Computed values

formula; space group; method; remark; Pugh's ductility index (B/G); P-wave velocity VP [km s⁻¹]; transverse sound velocity [km s⁻¹]; Debye sound velocity vD [km s⁻¹]; θD [K]; κL,min [W/m·K]; experiment
Sr₂Pd₃AgAl₄; #115; r2SCAN; metallic, and in good metals electrons carry most of the heat; 3.92; 4.35; 1.90; 2.14; 233; 0.60; -
lithium aluminum telluride (LiAlTe₂); #122; r2SCAN+rVV10; -; 2.23; 3.55; 1.88; 2.10; 202; 0.42; -
NiAu₂GaO₄; #164; r2SCAN+U; metallic, and in good metals electrons carry most of the heat; 3.05; 4.94; 2.36; 2.66; 347; 1.0; -
LaY₂Au₃; #123; r2SCAN; metallic, and in good metals electrons carry most of the heat; 3.20; 3.43; 1.61; 1.82; 187; 0.44; -
TcCl4; Pbca; r2SCAN+rVV10; -; 1.46; 3.06; 1.83; 2.03; 208; 0.45; -
YZn₃N₃; #194; r2SCAN; -; 1.76; 6.61; 3.76; 4.18; 539; 1.5; -
BiInSeS2; P21/m; r2SCAN+rVV10; -; 1.80; 3.25; 1.84; 2.05; 205; 0.44; -
monoclinic copper germanium sulfide; -; r2SCAN; -; 2.22; 5.42; 2.87; 3.21; 363; 0.90; longitudinal speed of sound 5.66 km/s (298 K, ultrasonic), Debye temperature 254 K (300 K)
Ba3RhPd; P21/m; r2SCAN; metallic, and in good metals electrons carry most of the heat; 3.18; 2.37; 1.12; 1.26; 115; 0.24; -
BaIrSi3; I4mm; r2SCAN; metallic, and in good metals electrons carry most of the heat; 1.83; 5.07; 2.85; 3.17; 351; 0.83; -
fredrikssonite (Mg₂MnO₂(BO₃)); -; r2SCAN+U; -; 2.32; 8.32; 4.35; 4.87; 685; 2.1; -
Y₂IrPt₃Ge₄; #115; r2SCAN; metallic, and in good metals electrons carry most of the heat; 3.21; 4.39; 2.06; 2.32; 263; 0.69; -